Computed values

- NaCrGe2Cl8 (space group No. 2): r²SCAN+U+rVV10 field gradient Vzz (Na) -0.98 ×10²¹ V/m², field gradient's asymmetry (Na) 0.43, quadrupole coupling size (Na) 2.46 MHz, highest NQR line (Na) 1.27 MHz, field gradient Vzz (Cr) -3.08 ×10²¹ V/m², field gradient's asymmetry (Cr) 0.31
- Ca2Pd3SnGe4 (space group P-4m2): DFT (r2SCAN) interband ε2 (3 eV) 12, interband ε2 (5 eV) 7.2
- RbBa2PaS5 (space group No. 71): hybrid DFT (HSE06) calculated least direct gap 2.64 eV, calculated band gap with spin-orbit coupling 2.43 eV, calculated least direct gap with spin-orbit coupling 2.51 eV
- CoInZrS3 (space group No. 63): DFT (r2SCAN) hole mass (along c) 0.31 m_e, hole mass (along a) 1.2 m_e, hole mass (along b) 4.1 m_e